First-principles data

compound & space group & system & theory & result \\
\hline
(001) A15 molybdenum surface & - & 10.6 Å thin film & r²SCAN+SOC & density of states within about 0.2 eV of the Fermi level 0.813 states/eV per atom \\
Mg₃IrCu intermetallic & Cmcm, no. 63 & (001) surface plane, 8.9 Å thin film & hybrid DFT (HSE06) & work function 3.82 eV \\